Simulation summary

Task: estimate the r2SCAN + Boltzmann transport result for Si-terminated C40 VSi₂(10-11) with a flat, clean surface (cut leaving the top layer 0.60 Å over a (Si) layer, smallest surface repeat unit) (remark: this method missed its lab check on pure metals).
Answer: complement of the specularity parameter, 1 - p (0 for specular scattering) 0.513, resistivity increase due to surface scattering times film thickness, per surface, for thick films, averaged over the direction of current flow 18.23 μΩ cm nm, (ρ − ρ_bulk)·d per surface of a thick film, current parallel to [1-210] 14.91 μΩ cm nm, (ρ − ρ_bulk)·d per surface of a thick film, current parallel to [10-1-2] 21.59 μΩ cm nm, pre-relaxation diffuseness 1 - p of electron scattering (0 if perfectly specular) 0.543 and thickness-normalised excess resistivity Δρ·d for one surface of a thick film, 100% diffuse scattering 35.54 μΩ cm nm

Task: estimate the r2SCAN + Boltzmann transport result for Pmmn Cu3Al(100) under a thin melt-quenched Al2O3 layer (layer of 49 atoms per nm², mean of 2 samples, 92 Å² surface cell, with the a axis shorter than b) (remark: this method missed its lab check on pure metals; a learned potential made the layer).
Answer: complement of the specularity parameter, 1 - p (0 for specular scattering) 0.700, resistivity increase due to surface scattering times film thickness, per surface, for thick films, averaged over the direction of current flow 11.72 μΩ cm nm, (ρ − ρ_bulk)·d per surface of a thick film, current parallel to [001] 10.77 μΩ cm nm and (ρ − ρ_bulk)·d per surface of a thick film, current parallel to [010] 12.66 μΩ cm nm

Task: estimate the PBEsol + Boltzmann transport result for Si-terminated C54 TiSi2(010) roughened by 0.5 monolayer of its own atoms on random lattice sites (mean of 2 samples, cut with its top layer 0.72 Å above the next (Ti) layer, 163 Å² surface cell, with a the shortest axis and c the longest) (remark: the same calculation in r2SCAN missed its lab check on pure metals; the bare face reconstructs in this cell).
Answer: complement of the specularity parameter, 1 - p (0 for specular scattering) 0.800, resistivity increase due to surface scattering times film thickness, per surface, for thick films, averaged over the direction of current flow 15.50 μΩ cm nm, (ρ − ρ_bulk)·d per surface of a thick film, current parallel to [100] 14.69 μΩ cm nm and (ρ − ρ_bulk)·d per surface of a thick film, current parallel to [001] 16.34 μΩ cm nm

Q: What does LAK + Boltzmann transport give for annealed fcc Rh(111) surface with 8.0 randomly deposited O atoms per nm² (average of 2 samples, 100 Å² surface supercell) (remark: the same calculation in r2SCAN missed its lab check)?
A: The complement of the specularity parameter, 1 - p (0 for specular scattering) is 0.910 and the (ρ_film − ρ_0)·t/2 for a thick film with two identical surfaces is 4.71 μΩ cm nm.

Q: What does LAK + Boltzmann transport give for Ru(10-11) surface of hcp Ru with one chemisorbed O atom per cell (termination whose next layer down is at a depth of 0.34 Å, surface supercell area 105 Å²) (remark: the same calculation in r2SCAN missed its lab check)?
A: The complement of the specularity parameter, 1 - p (0 for specular scattering) is 0.665, the resistivity increase due to surface scattering times film thickness, per surface, for thick films, averaged over the direction of current flow is 5.98 μΩ cm nm, the (ρ − ρ_bulk)·d per surface of a thick film, current parallel to [1-210] is 5.65 μΩ cm nm, the (ρ − ρ_bulk)·d per surface of a thick film, current parallel to [10-1-2] is 6.31 μΩ cm nm, the defect cross-section for diffuse scattering is 14.7 Å² and the Δ(ρt) relative to the clean surface, per defect per nm² is 1.32 μΩ cm nm.

Task: estimate the LAK + Boltzmann transport result for MnP-type NiSi(010) roughened by a half-monolayer strip of its own atoms between two straight steps (about 11.1 Å between adjacent steps, 114 Å² simulation cell area) (remark: the same calculation in r2SCAN missed its lab check on pure metals; the bare face reconstructs in this cell).
Answer: complement of the specularity parameter, 1 - p (0 for specular scattering) 0.696, resistivity increase due to surface scattering times film thickness, per surface, for thick films, averaged over the direction of current flow 15.15 μΩ cm nm, product of film thickness and extra resistivity from each surface of a thick film, in the [100] direction along the step edges 8.37 μΩ cm nm and surface-induced resistivity increment times thickness, Δρ_s·d, per surface (thick film, transport along [001], perpendicular to the steps) 22.01 μΩ cm nm

Q: What does PBEsol + Boltzmann transport give for Al-terminated L12 Al3Sc(100) under a thin melt-quenched Al2O3 layer (layer of 49 atoms per nm², mean of 2 samples, 134 Å² surface cell) (remark: the same calculation in r2SCAN missed its lab check on pure metals; a learned potential made the layer)?
A: The complement of the specularity parameter, 1 - p (0 for specular scattering) is 0.799 and the (ρ_film − ρ_0)·t/2 for a thick film with two identical surfaces is 21.26 μΩ cm nm.

Q: What does PBEsol + Boltzmann transport give for fcc Cu(110) under a thin melt-quenched TaN layer (layer of 44 atoms per nm², mean of 2 samples, 108 Å² surface cell) (remark: the same calculation in r2SCAN missed its lab check; a learned potential made the layer)?
A: The complement of the specularity parameter, 1 - p (0 for specular scattering) is 0.982, the resistivity increase due to surface scattering times film thickness, per surface, for thick films, averaged over the direction of current flow is 12.87 μΩ cm nm, the (ρ − ρ_bulk)·d per surface of a thick film, current parallel to [1-10] is 12.46 μΩ cm nm and the (ρ − ρ_bulk)·d per surface of a thick film, current parallel to [001] is 13.28 μΩ cm nm.

Q: What does r2SCAN + Boltzmann transport give for Al/Pt-terminated B20 PtAl(100) with a flat, clean surface (cut with its top layer 0.92 Å above the next (Al/Pt) layer, termination variant 1, primitive surface cell) (remark: this method missed its lab check on pure metals; leaves out conduction by topological surface states)?
A: The complement of the specularity parameter, 1 - p (0 for specular scattering) is 0.416, the resistivity increase due to surface scattering times film thickness, per surface, for thick films, averaged over the direction of current flow is 30.06 μΩ cm nm, the (ρ − ρ_bulk)·t per surface of a thick film (current along the lower-ρ of two perpendicular surface axes) is 28.50 μΩ cm nm, the surface-scattering resistivity contribution times thickness, per surface of a thick film, with current along the more resistive of two perpendicular in-plane directions is 31.61 μΩ cm nm, the pre-relaxation diffuseness 1 - p of electron scattering (0 if perfectly specular) is 0.395 and the thickness-normalised excess resistivity Δρ·d for one surface of a thick film, 100% diffuse scattering is 72.28 μΩ cm nm.

Q: What does LAK + Boltzmann transport give for Al-terminated C2/m CuAl(001) with one adsorbed H atom per cell (cut with its top layer 0.22 Å above the next (Al) layer, termination variant 1, 146 Å² surface cell, cell with β = 125°) (remark: the same calculation in r2SCAN missed its lab check on pure metals; the bare face reconstructs in this cell; includes a change of the whole surface's reconstruction)?
A: The complement of the specularity parameter, 1 - p (0 for specular scattering) is 0.604, the resistivity increase due to surface scattering times film thickness, per surface, for thick films, averaged over the direction of current flow is 14.20 μΩ cm nm, the (ρ − ρ_bulk)·d per surface of a thick film, current parallel to [010] is 10.16 μΩ cm nm, the (ρ − ρ_bulk)·d per surface of a thick film, current parallel to [100] is 18.22 μΩ cm nm, the defect cross-section for diffuse scattering is 4.8 Å² and the Δ(ρt) relative to the clean surface, per defect per nm² is 1.12 μΩ cm nm.

Q: What does LAK + Boltzmann transport give for Al-terminated CsCl-type NiAl(100) under a thin melt-quenched Ta layer (layer coverage 26 nm⁻², mean over 2 configurations, surface supercell area 131 Å²) (remark: the same calculation in r2SCAN missed its lab check on pure metals; a learned potential made the layer; so thin a layer can crystallize, which makes the result depend on the cell)?
A: The complement of the specularity parameter, 1 - p (0 for specular scattering) is 0.746 and the (ρ_film − ρ_0)·t/2 for a thick film with two identical surfaces is 8.42 μΩ cm nm.

Q: What does LAK + Boltzmann transport give for thin SiOCH layer, melted and quenched, on top of an fcc-Al(111) surface (layer coverage 52 nm⁻², mean over 2 configurations, surface supercell area 111 Å²) (remark: the same calculation in r2SCAN missed its lab check; a learned potential made the layer)?
A: The complement of the specularity parameter, 1 - p (0 for specular scattering) is 0.872 and the (ρ_film − ρ_0)·t/2 for a thick film with two identical surfaces is 8.43 μΩ cm nm.